Computed values

titanium disilicide (TiSi2) [Fddd, orthorhombic], interstitial Br diffusion, at rest Br takes a site of Si and pushes that atom out, with a the shortest axis and c the longest, in the fastest direction, along [001]
functional: r²SCAN+rVV10 + harmonic transition-state theory on rescaled r²SCAN geometries and vibrations
remark: not checked against measurements; the small cell strains the saddle, raising its energy; most of the impurity would be trapped at vacancies, so a measured diffusivity would be lower
log₁₀[D(100 °C)/(m² s⁻¹)]: -39.1
log₁₀[D(400 °C)/(m² s⁻¹)]: -24.6
log₁₀[D(800 °C)/(m² s⁻¹)]: -17.9
diffusion Ea (local Arrhenius slope, 400 °C): 2.40 eV
log10 D0 (D0 in m²/s, T = 400 °C): -6.7

tantalum(IV) carbide (TaC) [Fm-3m, cubic], interstitial H diffusion, no tunneling
functional: r²SCAN+rVV10 + harmonic transition-state theory on rescaled r²SCAN geometries and vibrations
remark: not checked against measurements; most of the impurity would be trapped at vacancies, so a measured diffusivity would be lower
log₁₀[D(100 °C)/(m² s⁻¹)]: -11.1
log₁₀[D(400 °C)/(m² s⁻¹)]: -9.0
log₁₀[D(800 °C)/(m² s⁻¹)]: -8.0
diffusion Ea (local Arrhenius slope, 400 °C): 0.35 eV
log10 D0 (D0 in m²/s, T = 400 °C): -6.4

TiSi [Pnma], C migration by the interstitial mechanism, in the fastest direction, along [010]
functional: RPBE + harmonic transition-state theory on rescaled r²SCAN geometries and vibrations
remark: not checked against measurements; reaching this path from the most stable site may cost more
log₁₀[D(100 °C)/(m² s⁻¹)]: -25.8
log₁₀[D(400 °C)/(m² s⁻¹)]: -17.3
log₁₀[D(800 °C)/(m² s⁻¹)]: -13.3
diffusion Ea (local Arrhenius slope, 400 °C): 1.42 eV
log10 D0 (D0 in m²/s, T = 400 °C): -6.7

molybdenum monophosphide (MoP) [P-6m2, hexagonal], interstitial H diffusion, no tunneling, in the slowest direction, within the (001) plane
functional: r²SCAN+rVV10 + harmonic transition-state theory on rescaled r²SCAN geometries and vibrations
remark: not checked against measurements
log₁₀[D(100 °C)/(m² s⁻¹)]: -29.8
log₁₀[D(400 °C)/(m² s⁻¹)]: -19.1
log₁₀[D(800 °C)/(m² s⁻¹)]: -14.1
diffusion Ea (local Arrhenius slope, 400 °C): 1.79 eV
log10 D0 (D0 in m²/s, T = 400 °C): -5.7

cobalt monosilicide (CoSi) [P213, cubic], interstitial O diffusion
functional: PBEsol + harmonic transition-state theory on rescaled r²SCAN geometries and vibrations
remark: not checked against measurements; most of the impurity would be trapped at vacancies, so a measured diffusivity would be lower
log₁₀[D(100 °C)/(m² s⁻¹)]: -19.1
log₁₀[D(400 °C)/(m² s⁻¹)]: -13.6
log₁₀[D(800 °C)/(m² s⁻¹)]: -11.0
diffusion Ea (local Arrhenius slope, 400 °C): 0.93 eV
log10 D0 (D0 in m²/s, T = 400 °C): -6.6

RhAl [Pm-3m], C migration by the interstitial mechanism
functional: PBEsol + harmonic transition-state theory on rescaled r²SCAN geometries and vibrations
remark: not checked against measurements
log₁₀[D(100 °C)/(m² s⁻¹)]: -11.9
log₁₀[D(400 °C)/(m² s⁻¹)]: -9.5
log₁₀[D(800 °C)/(m² s⁻¹)]: -8.3
diffusion Ea (local Arrhenius slope, 400 °C): 0.42 eV
log10 D0 (D0 in m²/s, T = 400 °C): -6.3

OsAl [Pm-3m, cubic], interstitial H diffusion, no tunneling
functional: RPBE + harmonic transition-state theory on rescaled r²SCAN geometries and vibrations
remark: not checked against measurements
log₁₀[D(100 °C)/(m² s⁻¹)]: -9.5
log₁₀[D(400 °C)/(m² s⁻¹)]: -8.2
log₁₀[D(800 °C)/(m² s⁻¹)]: -7.6
diffusion Ea (local Arrhenius slope, 400 °C): 0.22 eV
log10 D0 (D0 in m²/s, T = 400 °C): -6.5

one chlorine atom introduced into the amorphous Ta4N5 structure, mean over cells, no tunneling
functional: r²SCAN + harmonic transition-state theory
remark: not checked against measurements; a most stable site has a host atom moved to another place, and a lower one may have been missed; the glass itself settled at a site, which makes this unsure; an unconverged hop may be higher; leaves out a cell with no converged saddle; for H in metallic glasses such barriers are mostly above the measured ones; a learned potential made the glass; may be off by several orders of magnitude
common logarithm of the diffusion coefficient D (m² s⁻¹) at 25 °C: -68.0
common logarithm of the diffusion coefficient D (m² s⁻¹) at 100 °C: -55.6
common logarithm of the diffusion coefficient D (m² s⁻¹) at 400 °C: -33.8

RuAl [Pm-3m], H migration by the interstitial mechanism, no tunneling
functional: PBEsol + harmonic transition-state theory on rescaled r²SCAN geometries and vibrations
remark: not checked against measurements
log₁₀[D(100 °C)/(m² s⁻¹)]: -8.6
log₁₀[D(400 °C)/(m² s⁻¹)]: -7.7
log₁₀[D(800 °C)/(m² s⁻¹)]: -7.3
diffusion Ea (local Arrhenius slope, 400 °C): 0.15 eV
log10 D0 (D0 in m²/s, T = 400 °C): -6.6

one oxygen atom introduced into the amorphous W2C structure, mean over cells, no tunneling
functional: PBEsol + harmonic transition-state theory on rescaled r²SCAN geometries and vibrations
remark: not checked against measurements; an unconverged hop may be higher; for H in metallic glasses such barriers are mostly above the measured ones; a learned potential made the glass; may be off by several orders of magnitude
common logarithm of the diffusion coefficient D (m² s⁻¹) at 25 °C: -47.3
common logarithm of the diffusion coefficient D (m² s⁻¹) at 100 °C: -39.1
common logarithm of the diffusion coefficient D (m² s⁻¹) at 400 °C: -24.6

molybdenum (Mo) [Im-3m, cubic], interstitial H diffusion, no tunneling
functional: PBEsol + harmonic transition-state theory on rescaled r²SCAN geometries and vibrations
remark: the same calculation in r2SCAN missed its lab check on activation energies
log₁₀[D(100 °C)/(m² s⁻¹)]: -8.7
log₁₀[D(400 °C)/(m² s⁻¹)]: -7.8
log₁₀[D(800 °C)/(m² s⁻¹)]: -7.4
diffusion Ea (local Arrhenius slope, 400 °C): 0.15 eV
log10 D0 (D0 in m²/s, T = 400 °C): -6.7

gold dialuminide (AuAl2) [Fm-3m, cubic], interstitial C diffusion
functional: PBEsol + harmonic transition-state theory on rescaled r²SCAN geometries and vibrations
remark: not checked against measurements
log₁₀[D(100 °C)/(m² s⁻¹)]: -15.2
log₁₀[D(400 °C)/(m² s⁻¹)]: -11.1
log₁₀[D(800 °C)/(m² s⁻¹)]: -9.2
diffusion Ea (local Arrhenius slope, 400 °C): 0.69 eV
log10 D0 (D0 in m²/s, T = 400 °C): -6.0

copper dialuminide (CuAl2) [I4/mcm, tetragonal], interstitial Cl diffusion, in the slowest direction, within the (001) plane
functional: PBEsol + harmonic transition-state theory on rescaled r²SCAN geometries and vibrations
remark: not checked against measurements; most of the impurity would be trapped at vacancies, so a measured diffusivity would be lower
log₁₀[D(100 °C)/(m² s⁻¹)]: -27.9
log₁₀[D(400 °C)/(m² s⁻¹)]: -18.1
log₁₀[D(800 °C)/(m² s⁻¹)]: -13.6
diffusion Ea (local Arrhenius slope, 400 °C): 1.62 eV
log10 D0 (D0 in m²/s, T = 400 °C): -6.0

TiAl [P4/mmm], B migration by the interstitial mechanism, in the fastest direction, along [001]
functional: RPBE + harmonic transition-state theory on rescaled r²SCAN geometries and vibrations
remark: not checked against measurements; run without spin, though r2SCAN would give the crystal moments
log₁₀[D(100 °C)/(m² s⁻¹)]: -33.0
log₁₀[D(400 °C)/(m² s⁻¹)]: -20.6
log₁₀[D(800 °C)/(m² s⁻¹)]: -14.8
diffusion Ea (local Arrhenius slope, 400 °C): 2.06 eV
log10 D0 (D0 in m²/s, T = 400 °C): -5.1

Ir [Fm-3m], P migration by the interstitial mechanism
functional: r²SCAN+rVV10 + harmonic transition-state theory on rescaled r²SCAN geometries and vibrations
remark: not checked against measurements; the small cell strains the interstitial, raising its energy; the small cell strains the saddle, raising its energy; most of the impurity would be trapped at vacancies, so a measured diffusivity would be lower
log₁₀[D(100 °C)/(m² s⁻¹)]: -37.3
log₁₀[D(400 °C)/(m² s⁻¹)]: -23.4
log₁₀[D(800 °C)/(m² s⁻¹)]: -17.0
diffusion Ea (local Arrhenius slope, 400 °C): 2.31 eV
log10 D0 (D0 in m²/s, T = 400 °C): -6.1

aluminium (Al) [Fm-3m, cubic], interstitial N diffusion
functional: r²SCAN+rVV10 + harmonic transition-state theory on rescaled r²SCAN geometries and vibrations
remark: the same calculation in r2SCAN missed its lab check on diffusivities
log₁₀[D(100 °C)/(m² s⁻¹)]: -20.0
log₁₀[D(400 °C)/(m² s⁻¹)]: -13.7
log₁₀[D(800 °C)/(m² s⁻¹)]: -10.8
diffusion Ea (local Arrhenius slope, 400 °C): 1.05 eV
log10 D0 (D0 in m²/s, T = 400 °C): -5.8

tantalum(III) nitride (TaN) [P-6m2, hexagonal], interstitial B diffusion, at rest B takes a site of N and pushes that atom out, in the slowest direction, along [001]
functional: r²SCAN + harmonic transition-state theory
remark: not checked against measurements; the path seems to pass a lower site, so the real barrier is higher; most of the impurity would be trapped at vacancies, so a measured diffusivity would be lower; reaching this path from the most stable site may cost more
log₁₀[D(100 °C)/(m² s⁻¹)]: -44.0
log₁₀[D(400 °C)/(m² s⁻¹)]: -27.4
log₁₀[D(800 °C)/(m² s⁻¹)]: -19.6
diffusion Ea (local Arrhenius slope, 400 °C): 2.77 eV
log10 D0 (D0 in m²/s, T = 400 °C): -6.7

titanium(III) nitride (TiN) [Fm-3m, cubic], interstitial Ar diffusion, at rest Ar takes a site of N and pushes that atom out
functional: r²SCAN + harmonic transition-state theory
remark: not checked against measurements; the small cell strains the interstitial, raising its energy; the small cell strains the saddle, raising its energy; most of the impurity would be trapped at vacancies, so a measured diffusivity would be lower
log₁₀[D(100 °C)/(m² s⁻¹)]: -28.8
log₁₀[D(400 °C)/(m² s⁻¹)]: -19.5
log₁₀[D(800 °C)/(m² s⁻¹)]: -15.2
diffusion Ea (local Arrhenius slope, 400 °C): 1.55 eV
log10 D0 (D0 in m²/s, T = 400 °C): -7.9

vanadium aluminium carbide (V2AlC) [P63/mmc, hexagonal], interstitial H diffusion, no tunneling, in the slowest direction, along [001]
functional: r²SCAN+rVV10 + harmonic transition-state theory on rescaled r²SCAN geometries and vibrations
remark: not checked against measurements
log₁₀[D(100 °C)/(m² s⁻¹)]: -36.2
log₁₀[D(400 °C)/(m² s⁻¹)]: -22.2
log₁₀[D(800 °C)/(m² s⁻¹)]: -15.8
diffusion Ea (local Arrhenius slope, 400 °C): 2.31 eV
log10 D0 (D0 in m²/s, T = 400 °C): -5.0

dipalladium silicide (Pd2Si) [P-62m, hexagonal], interstitial N diffusion, in the fastest direction, along [001]
functional: PBEsol + harmonic transition-state theory on rescaled r²SCAN geometries and vibrations
remark: not checked against measurements; one saddle of the network is mostly a move of host atoms, with an assumed prefactor
log₁₀[D(100 °C)/(m² s⁻¹)]: -21.8
log₁₀[D(400 °C)/(m² s⁻¹)]: -15.1
log₁₀[D(800 °C)/(m² s⁻¹)]: -12.0
diffusion Ea (local Arrhenius slope, 400 °C): 1.11 eV
log10 D0 (D0 in m²/s, T = 400 °C): -6.8

ruthenium monosilicide (RuSi) [Pm-3m, cubic], interstitial Cl diffusion
functional: r²SCAN + harmonic transition-state theory
remark: not checked against measurements; the small cell strains the interstitial, raising its energy; the small cell strains the saddle, raising its energy; most of the impurity would be trapped at vacancies, so a measured diffusivity would be lower
log₁₀[D(100 °C)/(m² s⁻¹)]: -17.5
log₁₀[D(400 °C)/(m² s⁻¹)]: -12.7
log₁₀[D(800 °C)/(m² s⁻¹)]: -10.4
diffusion Ea (local Arrhenius slope, 400 °C): 0.81 eV
log10 D0 (D0 in m²/s, T = 400 °C): -6.6

Ti [P63/mmc], N migration by the interstitial mechanism, in the fastest direction, along [001]
functional: PBEsol + harmonic transition-state theory on rescaled r²SCAN geometries and vibrations
remark: the same calculation in r2SCAN missed its lab check on diffusivities
log₁₀[D(100 °C)/(m² s⁻¹)]: -37.5
log₁₀[D(400 °C)/(m² s⁻¹)]: -23.4
log₁₀[D(800 °C)/(m² s⁻¹)]: -16.9
diffusion Ea (local Arrhenius slope, 400 °C): 2.34 eV
log10 D0 (D0 in m²/s, T = 400 °C): -5.9

nickel (Ni) [Fm-3m, cubic], interstitial N diffusion, ferromagnetic
functional: PBEsol + harmonic transition-state theory on rescaled RPBE geometries and vibrations
remark: the same calculation in RPBE missed its lab check on diffusivities
log₁₀[D(100 °C)/(m² s⁻¹)]: -25.5
log₁₀[D(400 °C)/(m² s⁻¹)]: -16.9
log₁₀[D(800 °C)/(m² s⁻¹)]: -12.9
diffusion Ea (local Arrhenius slope, 400 °C): 1.43 eV
log10 D0 (D0 in m²/s, T = 400 °C): -6.2

one hydrogen atom introduced into the amorphous TiSi structure, mean over cells, no tunneling
functional: r²SCAN + harmonic transition-state theory
remark: not checked against measurements; for H in metallic glasses such barriers are mostly above the measured ones; a learned potential made the glass; may be off by several orders of magnitude
common logarithm of the diffusion coefficient D (m² s⁻¹) at 25 °C: -25.6
common logarithm of the diffusion coefficient D (m² s⁻¹) at 100 °C: -21.7
common logarithm of the diffusion coefficient D (m² s⁻¹) at 400 °C: -14.8

Ru2Al3 [I4/mmm, tetragonal], interstitial Cl diffusion, in the slowest direction, along [001]
functional: RPBE + harmonic transition-state theory on rescaled r²SCAN geometries and vibrations
remark: not checked against measurements; most of the impurity would be trapped at vacancies, so a measured diffusivity would be lower; reaching this path from the most stable site may cost more
log₁₀[D(100 °C)/(m² s⁻¹)]: -39.0
log₁₀[D(400 °C)/(m² s⁻¹)]: -24.1
log₁₀[D(800 °C)/(m² s⁻¹)]: -17.3
diffusion Ea (local Arrhenius slope, 400 °C): 2.46 eV
log10 D0 (D0 in m²/s, T = 400 °C): -5.7

nickel monosilicide (NiSi) [Pnma, orthorhombic], interstitial F diffusion, on the way F takes a site of Si and pushes that atom out, in the fastest direction, along [010]
functional: PBEsol + harmonic transition-state theory on rescaled r²SCAN geometries and vibrations
remark: not checked against measurements; most of the impurity would be trapped at vacancies, so a measured diffusivity would be lower
log₁₀[D(100 °C)/(m² s⁻¹)]: -13.1
log₁₀[D(400 °C)/(m² s⁻¹)]: -10.2
log₁₀[D(800 °C)/(m² s⁻¹)]: -8.9
diffusion Ea (local Arrhenius slope, 400 °C): 0.48 eV
log10 D0 (D0 in m²/s, T = 400 °C): -6.7

one oxygen atom introduced into the amorphous Al60Ti40 structure, mean over cells, no tunneling
functional: r²SCAN + harmonic transition-state theory
remark: not checked against measurements; for H in metallic glasses such barriers are mostly above the measured ones; a learned potential made the glass; may be off by several orders of magnitude
common logarithm of the diffusion coefficient D (m² s⁻¹) at 25 °C: -37.2
common logarithm of the diffusion coefficient D (m² s⁻¹) at 100 °C: -31.1
common logarithm of the diffusion coefficient D (m² s⁻¹) at 400 °C: -20.2

zirconium(III) nitride (ZrN) [Fm-3m, cubic], interstitial C diffusion, at rest C takes a site of N and pushes that atom out
functional: r²SCAN+rVV10 + harmonic transition-state theory on rescaled r²SCAN geometries and vibrations
remark: not checked against measurements; most of the impurity would be trapped at vacancies, so a measured diffusivity would be lower
log₁₀[D(100 °C)/(m² s⁻¹)]: -36.6
log₁₀[D(400 °C)/(m² s⁻¹)]: -23.3
log₁₀[D(800 °C)/(m² s⁻¹)]: -17.2
diffusion Ea (local Arrhenius slope, 400 °C): 2.21 eV
log10 D0 (D0 in m²/s, T = 400 °C): -6.8

dinickel silicide (Ni2Si) [Pnma, orthorhombic], interstitial H diffusion, no tunneling, in the fastest direction, along [010]
functional: RPBE + harmonic transition-state theory on rescaled r²SCAN geometries and vibrations
remark: not checked against measurements; reaching this path from the most stable site may cost more
log₁₀[D(100 °C)/(m² s⁻¹)]: -11.2
log₁₀[D(400 °C)/(m² s⁻¹)]: -8.9
log₁₀[D(800 °C)/(m² s⁻¹)]: -7.9
diffusion Ea (local Arrhenius slope, 400 °C): 0.38 eV
log10 D0 (D0 in m²/s, T = 400 °C): -6.1

tantalum heminitride (Ta2N) [P-31m, trigonal], interstitial Cl diffusion, at rest Cl takes a site of N and pushes that atom out, in the fastest direction, within the (001) plane
functional: PBEsol + harmonic transition-state theory on rescaled r²SCAN geometries and vibrations
remark: not checked against measurements; the lowest interstitial has a host atom off its site, which may take a high barrier to reach; the small cell strains the saddle, raising its energy; most of the impurity would be trapped at vacancies, so a measured diffusivity would be lower; reaching this path from the most stable site may cost more
log₁₀[D(100 °C)/(m² s⁻¹)]: -16.7
log₁₀[D(400 °C)/(m² s⁻¹)]: -12.3
log₁₀[D(800 °C)/(m² s⁻¹)]: -10.3
diffusion Ea (local Arrhenius slope, 400 °C): 0.73 eV
log10 D0 (D0 in m²/s, T = 400 °C): -6.9

Rh [Fm-3m], C migration by the interstitial mechanism
functional: r²SCAN + harmonic transition-state theory
remark: this method missed its lab check on diffusivities
log₁₀[D(100 °C)/(m² s⁻¹)]: -28.2
log₁₀[D(400 °C)/(m² s⁻¹)]: -18.4
log₁₀[D(800 °C)/(m² s⁻¹)]: -13.8
diffusion Ea (local Arrhenius slope, 400 °C): 1.63 eV
log10 D0 (D0 in m²/s, T = 400 °C): -6.2

palladium (Pd) [Fm-3m, cubic], interstitial C diffusion
functional: r²SCAN+rVV10 + harmonic transition-state theory on rescaled r²SCAN geometries and vibrations
remark: the same calculation in r2SCAN missed its lab check on diffusivities; run without spin, though r2SCAN would give the crystal moments
log₁₀[D(100 °C)/(m² s⁻¹)]: -23.3
log₁₀[D(400 °C)/(m² s⁻¹)]: -15.7
log₁₀[D(800 °C)/(m² s⁻¹)]: -12.2
diffusion Ea (local Arrhenius slope, 400 °C): 1.27 eV
log10 D0 (D0 in m²/s, T = 400 °C): -6.2